DFT results

G-phase MnAl12, substitutional Co impurity at the Al site (Co(Al)), 4.17% Co-doped; DFT (LDA); average DOS within approximately ±0.4 eV of the Fermi level: 0.457 states/eV per atom
NaCl-type CeO; DFT-HSE06 (remark: doubtful: it includes the strain energy of another functional's geometry); heat of formation: -2.92 eV/atom
ScCoBN (P4/nmm), Bi substituting for Sc, 1 in 8; r2SCAN+SOC; substitutional energy: 7.37 eV
body-centered cubic V, (10-10)-oriented surface, film thickness 11.1 Å; PET-OMat-S (machine-learned potential); specific surface energy: 2.56 J/m2; vs lab value: V (bcc, Im-3m): mean surface energy 2.5 J/m²
Au5In9Sn (Cm), substitutional Pd impurity at the Au site (Pd(Au)) (site 1 of 5), 1 out of 15; DFT-PBEsol; substitutional energy: -0.49 eV
HfPtNiZn (I-4m2), substitutional Zr impurity at the Hf site (Zr(Hf)), 1 out of 8; DFT-PBEsol; substitutional energy: 0.10 eV
Rb2CdF2Cl2 (I4/mmm), (100)-oriented surface, film thickness 6.9 Å; HISS; computed E_g: 5.62 eV
WMn2Ga (P4/mmm), (110)-oriented surface, film thickness 4.2 Å; DFT-r2SCAN; computed E_g: 0.00 eV
BaRuIn3 (R-3m), substitutional Ag impurity at the Ru site (Ag(Ru)), 1 out of 7; DFT-r2SCAN; length of lattice vector a: 7.369 angstrom; c-axis lattice parameter: 8.997 angstrom; doped-site bond distance d_avg, averaged over the 6 nearest neighbours: 2.677 angstrom; relative change in volume per atom: 1.121 %
WTiO4 (I-4m2), F substituting for O (next to 2 Ti and 1 W), 5% F; DFT (LDA); average DOS within approximately ±0.4 eV of the Fermi level: 0.267 states/eV per atom
CaAl2O4 (P21/m), (010) surface, 5.7 Å film; DFT (LDA) (remark: doubtful: it includes the strain energy of another functional's geometry); specific surface energy: 1.45 J/m2
Fr2SiCl6 (Fm-3m), neutral vacancy on the Fr sublattice (V(Fr)), 36-site supercell; DFT-HSE06; computed maximum bandgap in the neighbourhood of the Fermi energy: 4.680 eV; computed HOMO-LUMO gap: 0.000 eV; total spin magnetic moment of the cell: 1 Bohr magnetons; largest local spin magnetic moment μ_spin: 0.041 Bohr magnetons
Hg3S2Te (Cc); DFT-PBEsol (remark: doubtful: two programs disagree under PBEsol); heat of formation: -0.19 eV/atom
La10In3Sb3 (P-62m); v2-sregTM; average DOS within approximately ±0.4 eV of the Fermi level: 1.162 states/eV per atom
MnFe2Ni2 (R-3m), (0001)-oriented surface, film thickness 4.0 Å; HISS (remark: doubtful: the cells may be in different spin or electronic states, so their differences needn't come from the stated change); average DOS within approximately ±0.2 eV of the Fermi level: 0.187 states/eV per atom; spin polarisation of the electronic states near the Fermi level: 67.29 %
SrAuAg2 (R3m), Cd substituting for Ag (10-fold site), 1 in 16; DFT-r2SCAN; average DOS within approximately ±0.4 eV of the Fermi level: 0.315 states/eV per atom
NiAu (P4/nmm), (110)-oriented surface, film thickness 8.0 Å; EAM (force field); specific surface energy: 1.29 J/m2
beta-PbO2 (P42/mnm), (001)-oriented surface, film thickness 6.8 Å; optPBE-vdW (remark: doubtful: the gap is so narrow that the bands may be crossed or inverted); computed E_g: 0.13 eV; vs lab value: bulk PbO2 (β, P42/mnm): optical gap 1.7 eV
BaSbAs (P3m1), (11-20)-oriented surface, film thickness 14.4 Å; rev-vdW-DF2 (remark: doubtful: it includes the strain energy of another functional's geometry); specific surface energy: 0.35 J/m2
Heusler NbNi2Ga (Fm-3m), (110) surface, 6.3 Å film; DFT-r2SCAN; WF: 4.39 eV
SrNi2Si2N (I4/mmm), (100)-oriented surface, film thickness 9.5 Å; vdW-DF-cx (remark: doubtful: it includes the strain energy of another functional's geometry); specific surface energy: 1.71 J/m2
Sc2S (P63/mmc), (10-10)-oriented surface, film thickness 14.8 Å; DFT-PBEsol; specific surface energy: 1.38 J/m2
Y6MnSn2 (P-62m); DFT-r2SCAN; magnetic moment per atom: 0.00 μB/atom
ZrInSn2 (P4/mmm); MACE-MPA-0 (machine-learned potential); heat of formation: -0.24 eV/atom